Simulation summary

r2SCAN+rVV10 gives the etch step (*O)SiCl3 + HF(g) → *OH + SiCl3F(g) (HF breaking the last Si-O back bond; once the site has reacted with 2 HCl) on α-cristobalite SiO2(101) slab terminated with Cl at an areal density of 4.9 nm⁻² (A_cell = 1.63 nm²) an equilibrium length of the product's new O-H bond of 0.97 Å.